Computed values

At the RPBE level, a single Cl adatom on Co(0001) (remark: the same calculation in r2SCAN+rVV10 missed its lab check on barriers) shows an E_a for hopping along the fast-diffusion direction of 0.144 eV.

According to optB88-vdW//rev-vdW-DF2, the reaction 5 MoO2Br2(g) + 4 Si2Cl6(g) + 17 H2(g) → Mo5Si3(s) + 5 SiBr2Cl2(g) + 14 HCl(g) + 10 H2O(g) (remark: this method missed its lab check, putting depositions too far uphill) has a ΔE_elec of reaction of 5.71 eV, a free energy change of the reaction at 200 °C, 1 bar of each gas of 4.55 eV, a free energy change of the reaction at 300 °C, 1 bar of each gas of 3.95 eV and a free energy change of the reaction at 400 °C, 1 bar of each gas of 3.39 eV.

At the rev-vdW-DF2 level, Hf(NMe2)4 adsorbed on bare C54-TiSi2(001) (adsorbed as the whole molecule, 0.64 per square nanometre) (remark: the thin slab distorts; the surface is metastable, as it has a lower form) shows a minimum N-Ti distance between adsorbate N and surface Ti of 2.12 Å.

At the DFT (PBEsol) level, C11b MoSi₂ with As substituted on Si sites at the (114)[11̄0] symmetric tilt grain boundary (0.81 nm² per solute atom) (remark: not checked against measurements; the fracture surfaces are metastable) shows a Δ(2γ_int) per solute atom in the Rice-Wang model, solute in the as-cleaved position (negative = embrittling) of -0.40 eV.